DFT results

Zr5Rh2In4 (No. 55), r2SCAN-optimized geometry with lattice parameters c < a < b by r2SCAN meta-GGA -> product of bulk resistivity and electron mean free path for current along a, with constant mean free path 82.5 ×10⁻¹⁶ Ω m², (ρ₀λ)_b, constant mean free path 164 ×10⁻¹⁶ Ω m², resistivity–mean free path product for transport along c, constant-λ approximation 15.0 ×10⁻¹⁶ Ω m², ρλ (constant λ, from direction-averaged σ) 35.4 ×10⁻¹⁶ Ω m²
gas-phase dissociation SbH2(OiPr)⁺ → SbH2⁺ + OiPr by ωB97M-V//ωB97X-D3(BJ) (remark: not checked against measurements; the ion is at best metastable) -> ΔE_diss(0 K) 2.59 eV
gas-phase electron-impact dissociative ionization C2F5Br + e⁻ → F⁺ + CF2BrCF2 + 2e⁻, parent molecule: bromopentafluoroethane by ωB97M-V//ωB97X-D3(BJ) -> thermodynamic threshold energy at 0 K 22.72 eV
pair of neutral Ne and Sn atoms in vacuum, ΔE = E_pair − ΣE_atom, lowest electronic state identified by scalar-relativistic LDA (remark: not checked against measurements) -> interaction energy at a separation of 1.8 Å 2.156 eV, interaction energy at a separation of 2 Å 0.826 eV, interaction energy at a separation of 2.2 Å 0.260 eV, interaction energy at a separation of 2.4 Å 0.028 eV, interaction energy at a separation of 2.6 Å -0.056 eV, interaction energy at a separation of 2.8 Å -0.075 eV
bare α-Al2O3(0001), ordered monolayer of the thiol C6H6S (R-SH → RS* + H*, R = phenyl, H* on a surface anion), 3.41 molecules per nm², 2 per cell by rev-vdW-DF2 -> average number of molecule–surface bonds 1.5 per molecule, avg. bond length, adsorbate S to substrate Al 2.25 Å, adsorbate–substrate bond distance r(C–Al) 2.28 Å
Ge, substitutional Ba by r2SCAN with HSE06 band edges (remark: an unsure finite-size correction; not converged with the cell's size; a charge may not be stable; this method missed its lab check on levels) -> zero-phonon line (ZPL) for electron capture at q = 0 0.40 eV
cubic zinc-blende AlN with 25% of the cations substituted by Gd, zero stress, one Al36Gd12N48 special quasirandom structure (SQS) by DFT-LDA (remark: not checked against measurements) -> ΔE relative to wurtzite 104.2 meV per formula unit
the reaction Ni(dmap)2* → Ni(CH3N(CH3)CH2C(CH3)O)(dmap)* + H* on Al/Ni-terminated NiAl(110), dmap: 1-dimethylamino-2-propoxide by optB88-vdW//rev-vdW-DF2 (remark: the same calculation in rev-vdW-DF2 missed its lab check) -> activation energy (Ea) relative to the adsorbed reactant state 1.44 eV, Ea,app (from the gas-phase reactant) -0.90 eV
monoclinic HfO2, N in an interstitial position neighboring a substitutional Sn impurity at the Hf site, charge -1, at a 3-fold site of O, C1 symmetry, local vibrational mode: the only one, mainly a stretch of O-N by r2SCAN meta-GGA (remark: its lab check passed, but had no case like this) -> harmonic ¹⁴N → ¹⁵N isotope shift for the defect N atom -17.4 cm^-1, ¹⁶O → ¹⁸O isotope shift of the harmonic frequency for an O atom 1.45 Å from the defect N atom -22.2 cm^-1
gas-phase ligand exchange between WCl5 and SiH2I2 to form WCl4I and SiH2ClI by CCSD(T)//ωB97X-D3(BJ) (remark: not checked against measurements; strong spin-orbit coupling is left out) -> ΔrH(298 K) -22.7 kJ/mol
reaction Ru(acac)3(g) + 3/2 Si2H6(g) → Ru(s) + 3 SiH3OC(CH3)(CHC(CH3)(O))(g), acac: acetylacetonate by RPBE//rev-vdW-DF2 (remark: this method missed its lab check, putting depositions too far uphill) -> electronic reaction energy ΔEr -1.53 eV, free energy of reaction, ΔGr, at 200 °C and a partial pressure of 1 bar for each gas -1.98 eV, free energy of reaction, ΔGr, at 300 °C and a partial pressure of 1 bar for each gas -2.08 eV, free energy of reaction, ΔGr, at 400 °C and a partial pressure of 1 bar for each gas -2.18 eV
monoclinic ZrO2, H in an interstitial position neighboring F in an interstitial position, charge -1, spin 1/2, about C1 symmetry, nucleus: Zr with 7 O at 2.06 to 2.28 Å, 3.34 Å from the atom with the most spin by HSE06 hybrid DFT (remark: hardly checked against measurements for such a metal; this charge is never the stable one; much of the isotropic part may be the PAW potential's error; the isotropic part is numerically unsure by about 3 MHz; the orbital term is left out, and may be large; the isotropic part lacks core polarization) -> isotropic component of the ⁹¹Zr hyperfine tensor 7.46 MHz
amorphous indium gallium zinc oxide with an atomic ratio of In:Ga:Zn = 10:1:1, O atom (bonded to 4 In; 3.41 Å from the defect) at an O vacancy (charge 0; the missing O was bonded to 4 In; nearest metals In at 1.9 Å, In at 2.1 Å, In at 2.3 Å, In at 2.3 Å and In at 3.4 Å) by r2SCAN meta-GGA (remark: such values missed their lab check; a learned potential made the glass) -> NQCC C_Q for ¹⁷O 2.45 MHz, asymmetry parameter of the nuclear quadrupole interaction 0.86
amorphous InGaZnO4 of low density (5.53 g/cm³), 17 O atoms (those within 4 Å of the defect) at an O vacancy holding two H (charge 0; as two H on metals; the missing O was bonded to 2 In and 1 Zn; nearest metals In at 2.0 Å, Zn at 2.1 Å, In at 2.1 Å, Zn at 3.6 Å and Zn at 3.6 Å) by r2SCAN meta-GGA (remark: not checked against measurements; a learned potential made the glass) -> site-averaged initial-state O 1s CLBE shift relative to the same sites without the defect 0.06 eV
solid Zn(tBu)2, crystalline molecular solid, Pnma symmetry, primitive-cell Z = 4 by rev-vdW-DF2 (remark: this method missed its lab check on differences between like compounds) -> zero-point energy contribution to the sublimation enthalpy -1.9 kJ/mol
adsorbate-free Co(0001), surface Co atom (bonded to 9 Co, and to Mo of the adsorbate; 0.2 Å below the adsorbate-free surface's top heavy atom) beside the adsorbed product of the step MoOCl4 → MoOCl3* + Cl*, surface concentration Γ = 1.19 nm⁻² by PBEsol ΔSCF on r2SCAN+rVV10 geometries (remark: its lab check passed, but had no case like this; the product may have lower forms; about the mean of a spin-split line) -> Co 2p3/2 binding energy shift relative to the substrate peak 0.14 eV